Calculated properties

Task: estimate the r²SCAN+rVV10 result for tetragonal ordered Mg₀.₅Cd₀.₅PbO₂ (I4mm, no. 107).
Answer: density 7.288 g cm⁻³, mean nearest-neighbor separation 2.175 Å, length of lattice vector a 5.760 Å, cell parameter along the c axis 25.34 Å, mean interatomic distance between cadmium and its 4 nearest neighbouring atoms 2.170 Å and mean interatomic distance between magnesium and its 4 nearest neighbouring atoms 2.036 Å

Task: estimate the PBE+D3(BJ) result for monoclinic ordered BeBr₁.₅Cl₀.₅ (Cm, no. 8).
Answer: density 3.188 g cm⁻³, mean nearest-neighbor separation 2.107 Å, length of lattice vector a 11.69 Å, length of lattice vector b 5.416 Å, cell parameter along the c axis 5.448 Å and lattice parameter β (conventional cell) 117.7 deg